Task: estimate the MACE-MPA-0 (machine-learned potential) result for Cu3Ni3Cd2 in Pmmm.
Answer: volume 13.5 Å³/atom

Task: estimate the DFT-r2SCAN result for CdSn4S5 in I4/mmm.
Answer: formation energy -0.46 eV/atom

Q: What does HSE12 give for ZrNbGa4 in P6/mmm?
A: The computed band gap is 0.00 eV.

Task: estimate the MACE-MPA-0 (machine-learned potential) result for Sc4Au3Cu in P4/mmm.
Answer: elastic constant C44 46.55 GPa, Poisson's ratio (Hill average) 0.293, longitudinal speed of sound in a polycrystal 3.877 km/s, transverse speed of sound in a polycrystal 2.097 km/s and elastic Debye temperature 260.4 K

Q: What does HSE12s give for Hf3C2Sb in P63/mmc (+1.5% biaxial strain in the (0001) plane)?
A: The computed band gap is 0.00 eV.

Task: estimate the DFT-PBEsol result for CoPt3Al2 in P4mm (on the lattice of CoNi3Al2) (remark: doubtful).
Answer: spin polarisation near the Fermi level -31.02 % and largest spin moment on one atom 0.670 μB

Task: estimate the PBEsol+DMFT result for BaMnZnF6 in P312.
Answer: largest lasting moment of a d shell in the paramagnet 4.921 μB and largest instantaneous moment of a d shell 4.929 μB

Q: What does DFT-HSE06 give for Cu6MgGe in P4/mmm (remark: doubtful: it relaxed to a cell whose proportions differ from the given one's by over 8%; without LO-TO splitting)?
A: The highest zone-center phonon frequency is 285 cm-1.